Simulation summary

## [HfF3(H2O)5]⁺(aq) + F⁻(aq) ⇌ [HfF4(H2O)4](aq) + H2O
ωB97M-V/SMD//B3LYP-D4 with no outer waters results
remark: this method missed its lab check; the method's mean absolute error on like measurements is 9.3 log units; a structure keeps a stray imaginary mode
log10 of the binding constant at 25 °C: 19.4
standard Gibbs energy of reaction at 25 °C: -110.9 kJ/mol

## In-Ga-O in the amorphous phase (In:Ga at. ratio 1:5), H atom (of a hydroxyl; nearest O at 0.974 and 2.08 Å; its O has Ga at 1.94 Å (which has 5 O), Ga at 2.02 Å (5 O)) at interstitial H (charge +1; as a hydroxyl; nearest metals Ga at 2.4 Å, Ga at 2.5 Å, Ga at 2.9 Å, In at 3.0 Å and Ga at 3.1 Å)
HSE06 on r2SCAN geometries results
remark: such values missed their lab check, which had only other elements; a learned potential made the glass; includes a lasting rearrangement of the glass
quadrupole coupling C_Q of ²H: 0.274 MHz
field-gradient asymmetry η: 0.06

## N vacancy complexed with F near the interface of coherently strained Al0.25Ga0.75N on GaN(0001), 1.6 Å into the Al0.25Ga0.75N from interface 2, the N face, (000-1), of GaN against Al0.25Ga0.75N
HSE results
remark: one site in one model; shallow levels aren't counted
stable charge with the Fermi level at the VBM of GaN: 2 e
stable charge with the Fermi level at the CBM of GaN: 0.00 e

## initially bare α-Al2O3(1-102), after replacing 4.1 O per nm² by 2 F each, removal of one surface atom as AlF3(g), 1.22 nm² cell
HSE06//r2SCAN+rVV10 results
remark: not checked against measurements; a rebuilt layer, which a real surface needn't reach; an upper bound
removal energy (at the easiest site found, with any ligands taken from the surface): 3.96 eV

## ligand redistribution HfH3Cl(g) + BH3(g) → HfH4(g) + BH2Cl(g)
collision-limit rate theory on PBE0-D3(BJ)//ωB97X-D3(BJ) results
remark: not checked against measurements; no saddle was found, and the real rate may be far lower; the pair may be trapped as a complex
log10 of an upper bound on the rate constant in cm³ molecule⁻¹ s⁻¹ (100 °C, high-pressure limit): -26.6
log10 of an upper bound on the rate constant in cm³ molecule⁻¹ s⁻¹ (200 °C, high-pressure limit): -22.9
log10 of an upper bound on the rate constant in cm³ molecule⁻¹ s⁻¹ (300 °C, high-pressure limit): -20.5
log10 of an upper bound on the rate constant in cm³ molecule⁻¹ s⁻¹ (400 °C, high-pressure limit): -18.9

## V_O+NH defect near the interface of a-Al2O3 on single-layer MoS2, 1.5 angstroms inside the Al2O3 (amorphous) from interface 1
HSE06+D3(BJ) results
remark: one site in one model; not checked against measurements
binding energy (positive if bound) relative to a free NH radical (charge +1 before and after): 5.13 eV
binding energy (positive if bound) relative to a free NH radical (charge 0 before and after): 7.21 eV

## Si, substitutional Sn impurity next to a substitutional Ga impurity, total magnetization (μB): 0 for q = +1, 1 for q = 0
HISS results
remark: one charge would lose its carrier to a band; such values missed their lab check
emission width at 0 K (electron capture at charge +1): 0.14 eV

## amorphous phase of In-Ga-Zn-O with 3:2:1 cation stoichiometry, O atom (neighbours Ga at 1.93 Å (which has 5 O), Ga at 1.95 Å (5 O), In at 2.27 Å (6 O), In at 2.47 Å (6 O)), pristine, quenched model 7
r²SCAN results
remark: not checked against measurements; a learned potential made the glass
initial-state O 1s binding-energy shift (relative to its element's mean in the defect-free film): 0.15 eV

## elementary step CH3CH(CH3)OH* ⟶ CH3CH(CH2)OH* + H* on a Ru(0001) surface precovered with 2,3-dimethylbutadiene at 1.3 nm⁻², 1.59 nm² cell, dmbd: 2,3-dimethylbutadiene
harmonic transition-state theory on optB88-vdW//rev-vdW-DF2 results
remark: the same calculation in rev-vdW-DF2 missed its lab check on clean surfaces' barriers; may be too fast, as any rise to the separated fragments isn't counted
log10 of the forward rate constant in s⁻¹ (200 °C): 5.3
log10 of the forward rate constant in s⁻¹ (300 °C): 6.4
log10 of the forward rate constant in s⁻¹ (400 °C): 7.3

## In-Ga-O in the amorphous phase (In:Ga at. ratio 1:2), Ga atom (bonded to 4 O; 2.78 Å from the defect) at interstitial H (charge -1; as a hydroxyl; nearest metals Ga at 2.5 Å, In at 2.6 Å, Ga at 2.8 Å, In at 2.9 Å and Ga at 2.9 Å)
r²SCAN results
remark: such values missed their lab check; a learned potential made the glass; metals trap two of the electrons, and in HSE06 such forms are almost never as stable as charge +1; includes a lasting rearrangement of the glass; the sign means little, as η is near 1
quadrupole coupling C_Q of ⁷¹Ga: -11.1 MHz
field-gradient asymmetry η: 0.92

## pristine GaP(110) surface, etch step *GaF + HF(g) → *GaF-F + H (on 1 P) (HF splitting its H-F bond; once the site has reacted with 1 HF), simulation cell with a 1.25 nm² cross-section parallel to the surface
r2SCAN+rVV10 results
zero-point correction to the activation barrier (from the adsorbed state): -0.08 eV
zero-point correction to the transition-state energy (relative to the separated reactants): -0.06 eV
zero-point correction to the adsorption energy before reaction: 0.02 eV

## AlN, Os-on-Al substitution, charge +3, spin 1, about C3v symmetry, nucleus: N with 1 Os at 1.86 Å and 3 Al at 2.00 to 2.03 Å, 1.86 Å from the atom with the most spin, mean of 3 alike
HSE results
isotropic ¹⁴N hyperfine coupling a: 0.39 MHz
axial ¹⁴N hyperfine coupling b (A∥ = a + 2b): -2.41 MHz
quadrupole coupling eQVzz/h of ¹⁴N: 1.75 MHz
field-gradient asymmetry η: 0.32
net spin on the atom (in its Voronoi cell): 0.140 electrons
net s spin on the atom (in its PAW sphere): 0.002 electrons

## amorphous phase of In-Ga-Zn-O with 4:2:3 cation stoichiometry, Zn atom (bonded to 3 O; to 4 O without the defect; 1.94 Å from the defect) at an O vacancy holding one H (charge -1; as H on metal; the missing O was bonded to 1 In, 1 Ga and 2 Zn; nearest metals Ga at 1.7 Å, Zn at 1.9 Å, Zn at 1.9 Å, In at 2.6 Å and Ga at 3.2 Å)
HSE06 on r2SCAN geometries results
remark: such values missed their lab check; a learned potential made the glass; metals trap two of the electrons, and in HSE06 such forms are almost never as stable as charge +1
quadrupole coupling C_Q of ⁶⁷Zn: 27.8 MHz

## β-Si3N4(0001), bare and reconstructed, one impact of a neutral 25 eV N atom, normal impact, 0.1 Å off the highest Si site, straight-line path 0.10 Å from an Si 0.6 Å beneath the top and 1.66 Å from an N at the top, slab temperature 0 K
r2SCAN molecular dynamics results
remark: not checked against measurements; one trajectory, not a mean
number of the slab's bonds left broken: 0.00

## vacuum-separated ZrO2 (001) slab containing 2 cation planes and constructed from the non-centrosymmetric orthorhombic structure (space group Pca2_1), polar c axis, 1×2 supercell, 1 O²⁻ added to the positive surface and as many removed from the negative surface per 53 Å² cell, surfaces labeled by the as-cut polarization
r2SCAN+rVV10 results
remark: not checked against measurements; the film left that phase as it relaxed, and what it became depends on the search
spacing between cation layers 1 and 2 (counted from the polarization's positive face): 2.281 Å

## beta-Ga2O3 (C2/m, no. 12), Sr-on-Ga substitution, charge +2, spin 3/2, on the Ga site with 6 O at a mean 2.00 Å, about Cs symmetry, nucleus: O with 3 Ga at 1.87 to 2.09 Å, 2.33 Å from the atom with the most spin, mean of 2 alike
HSE results
remark: a lower, rearranged state exists; a state with opposed spins is lower; the ground state is unsure
isotropic ¹⁷O hyperfine coupling a: -25.6 MHz
axial ¹⁷O hyperfine coupling b (A∥ = a + 2b): -20.4 MHz
quadrupole coupling eQVzz/h of ¹⁷O: -3.88 MHz
field-gradient asymmetry η: 0.89
net spin on the atom (in its Voronoi cell): 0.375 electrons
net s spin on the atom (in its PAW sphere): 0.012 electrons